DFT results

DFT (PBEsol) run on BeCdSSe (space group R3m, #160) finished: formation energy = -0.68 eV atom⁻¹
optB88-vdW run on AgB (space group P63/mmc) finished: formation energy = 0.42 eV atom⁻¹
DFT (PBE) run on Pb5Zr3Sn2O15 (space group R3m, #160) finished: formation energy = -2.06 eV atom⁻¹
PBE+U run on SrV2P4O14 (space group P-1, #2) finished: formation energy = -2.86 eV atom⁻¹
DFT (r2SCAN) run on Al3InN4 (space group Pm-3m) finished: formation energy = -0.80 eV atom⁻¹
DFT (PBEsol) run on NbVN2 (space group P-6m2, #187) (remark: doubtful: it includes the strain energy of another functional's geometry) finished: formation energy = -1.27 eV atom⁻¹
DFT (r2SCAN) run on GeHfO3 (space group Amm2) finished: formation energy = -2.62 eV atom⁻¹
SCAN run on CrPdOSe (space group Pm) (remark: doubtful: it includes the strain energy of another functional's geometry) finished: formation energy = -0.89 eV atom⁻¹
DFT (r2SCAN) run on As2S3, 2D sheet (remark: doubtful: it includes the strain energy of another functional's geometry) finished: formation energy = -0.08 eV atom⁻¹
DFT (PBEsol) run on W2MoTiSi5 (space group Cm, #8) finished: formation energy = -0.39 eV atom⁻¹
DFT (PBEsol) run on Co3Ni5B4 (space group Amm2, #38) (remark: doubtful: it includes the strain energy of another functional's geometry) finished: formation energy = -0.31 eV atom⁻¹
DFT (PBE) run on VTaGe2Si2 (space group C2) finished: formation energy = -0.25 eV atom⁻¹
SevenNet-0 (machine-learned potential) run on GeSnO3 (space group Pm-3m, #221) finished: formation energy = -0.97 eV atom⁻¹
MACE-MPA-0 (machine-learned potential) run on WSeS, 2D sheet finished: formation energy = -0.69 eV atom⁻¹
PBE+D3(BJ) run on ordered HfSe1.25Te0.75 (space group Cm, #8), Cm-type order, 50% pairs of dissimilar atoms finished: formation energy = -1.13 eV atom⁻¹
PET-MAD-S 1.6+D3(BJ) (machine-learned potential) run on ordered Hf0.5Ti0.5I4 (space group P2, #3) finished: formation energy = -1.24 eV atom⁻¹